First-principles data

| Crystal | Symmetry | System | Functional | Remark | Atomic volume [Å3/atom] |
|---|---|---|---|---|---|
| Cl₄FFeK₂ | P4/mmm, No. 123 | - | r²SCAN | not the ground state | 25.5 |
| scandium silver oxide ScAg₂O₄ | I4₁/a, No. 88 | under uniaxial strain of +0.75% in the [001] direction | r²SCAN | - | 11.6 |
| ScTiHf2Pd12 | I4/mmm | -1.5% uniaxial strain along [100] | SOGGA | - | 14.9 |
| TiPt2Al4 | R-3m | +1.5% biaxial strain in the (11-20) plane | r²SCAN | - | 16.0 |
| scandium indium gallium nitride Sc₂InGaN₄ | Ima2, No. 46 | - | HSE | - | 13.9 |
| AsSeF | P63mc | - | BLYP | doubtful: it relaxed to a cell whose proportions differ from the given one's by over 8% | 24.8 |
| trinickel silicide | Pm-3m, No. 221 | - | r²SCAN | - | 10.4 |
| Rh₂CoPtAl₄ intermetallic | R-3m, No. 166 | - | MACE-MPA-0 (machine-learned potential) | - | 13.4 |